PET-OMat-S (machine-learned potential) run on zinc silicon diarsenide [R3m, #160] (remark: without LO-TO splitting) finished: top zone-centre optical mode = 417 cm^-1